Computed values

According to PBEsol ΔSCF on HSE06 geometries, an O atom (bonded to 1 Si at 1.62 Å, 1 Hf at 2.10 Å and 1 Zr at 2.42 Å; 3.1 Å from the defect's centre; at the interface) at an O vacancy with added 2 H (charge 0; 0.9 Å into the orthorhombic Hf0.5Zr0.5O2 from the interface) in a stack of orthorhombic Hf0.5Zr0.5O2(100) film on an amorphous SiO2 substrate (remark: atoms' shifts narrowly missed their lab check; one small model of the interface; the alloy is an ordered stand-in) has an O 1s core-level shift relative to the same atom in the defect-free structure of -0.26 eV, an initial-state O 1s binding energy shift relative to the same atom in the defect-free structure of -0.23 eV and a core-hole screening contribution to the O 1s shift with respect to the same atom in the absence of the defect of -0.03 eV. According to r²SCAN ΔSCF, an O atom (bonded to 1 Si at 1.60 Å and 1 La at 2.20 Å with an angle of 137°; bonded to the added La; 4.5 Å into the amorphous SiO2 from the electrode's outer plane) at La on Si's site (3.0 Å into the amorphous SiO2 from the electrode's outer plane) in a stack of amorphous SiO2 film with W(110) top and bottom electrodes and 1.8 × 10¹⁴ cm⁻² of extra oxygen (remark: atoms' shifts narrowly missed their lab check; one small model of the interface; the stack has a lower, rebuilt form; includes a wider rearrangement of the stack; atoms move off their sites; the shift's zero is unsure by a few tenths of an eV) has an O 1s XPS chemical shift from the mean binding energy 3–5.5 Å from the metal electrode in defect-free amorphous SiO2 of -1.91 eV. According to LAK ΔSCF on r²SCAN geometries, an O atom (neighbours Ga at 1.92 Å (which has 5 O), In at 2.10 Å (5 O), In at 2.15 Å (6 O); 2.5 Å from the defect) at an O vacancy holding one H (charge -1; as H on metal; the missing O was bonded to 2 In and 1 Ga; nearest metals In at 2.0 Å, Ga at 2.2 Å, In at 2.3 Å, In at 3.4 Å and Ga at 3.6 Å) in amorphous In-Ga-Zn-O (In:Ga:Zn = 3:1:1) (remark: not checked against measurements; a learned potential made the glass; metals trap two of the electrons, and in HSE06 such forms are almost never as stable as charge +1; without the cell's charged background, about 0.2 eV higher per unit of positive charge) has a core-electron binding energy shift ΔCEBE of O 1s from the O mean in the defect-free film of 0.38 eV. At the r²SCAN ΔSCF level, an added O atom (bonded to 5 Ti at 2.09 to 2.23 Å; 2.4 Å into the electrode from the electrode's outer plane) at interstitial O (2.4 Å into the electrode from the electrode's outer plane) in a stack of TiN(001)/monoclinic HfO2(010)/TiN(001) capacitor with excess oxygen (7.5 atoms/nm²) (remark: atoms' shifts narrowly missed their lab check; one small model of the interface; includes a wider rearrangement of the stack; the shift's zero is unsure by a few tenths of an eV; includes this model's interface dipole) shows a ΔBE(O 1s) vs. the defect-free m-HfO2(010) mean at 3–5.5 Å from the metal of 0.23 eV. According to r²SCAN ΔSCF, an O atom (of a hydroxyl; neighbours Zn at 1.91 Å (which has 4 O), Zn at 1.96 Å (4 O); H at 0.984 Å; 0.98 Å from the defect) at interstitial H (charge +1; as a hydroxyl; nearest metals Zn at 2.3 Å, Zn at 2.4 Å, Ga at 2.5 Å, Zn at 2.8 Å and Zn at 3.0 Å) in a-Ga-Zn-O (cation ratio Ga:Zn = 1:2) (remark: a learned potential made the glass; without the cell's charged background, about 0.2 eV higher per unit of positive charge) has a core-electron binding energy shift ΔCEBE of O 1s from the O mean in the defect-free film of 0.57 eV. At the HSE06 ΔSCF on r²SCAN geometries level, an O atom (neighbours Ga at 1.88 Å (which has 4 O), In at 2.09 Å (6 O), In at 2.21 Å (4 O); 2.35 Å from the defect) at an O vacancy with one H 2.1 Å away (charge -1; as H on metal; the missing O was bonded to 1 In and 2 Ga; the metals nearest to the vacant site are Ga at 1.4 Å, In at 1.7 Å, Ga at 2.5 Å, Ga at 3.4 Å and Ga at 3.4 Å) in a-In-Ga-O (cation ratio In:Ga = 1:1) (remark: not checked against measurements; a learned potential made the glass; the structure isn't a minimum in HSE06; metals trap two of the electrons, and in HSE06 such forms are almost never as stable as charge +1; without the cell's charged background, about 0.2 eV higher per unit of positive charge) shows a core-electron binding energy shift ΔCEBE of O 1s from the O mean in the defect-free film of -0.97 eV. At the HSE06 ΔSCF on r²SCAN geometries level, an O atom (neighbours In at 2.04 Å (which has 4 O), In at 2.10 Å (5 O), In at 2.34 Å (5 O), In at 2.47 Å (6 O); 2.39 Å from the defect) at an O vacancy (charge +2; the missing O was bonded to 3 In and 1 Zn; nearest metals In at 2.3 Å, In at 2.3 Å, In at 2.6 Å, Zn at 2.7 Å and In at 3.3 Å) in a-In-Zn-O (cation ratio In:Zn = 2:1) (remark: not checked against measurements; a learned potential made the glass; includes a lasting rearrangement of the glass; without the cell's charged background, about 0.2 eV higher per unit of positive charge) shows a core-electron binding energy shift ΔCEBE of O 1s from the O mean in the defect-free film of 0.42 eV. At the LAK ΔSCF on r²SCAN geometries level, the O atom (of those within 4 Å) whose 1s level changes most at an O vacancy (charge 0) in amorphous In-Ga-Zn-O (In:Ga:Zn = 5:1:6) (remark: not checked against measurements; a learned potential made the glass; some sites may ionize in a larger cell; some sites include a lasting rearrangement of the glass) shows a site-averaged oxygen 1s core-electron binding energy shift (ΔCEBE) for the 5 sites bonded to 1 indium and 3 zinc atoms, relative to the oxygen mean in the defect-free film of 0.06 eV.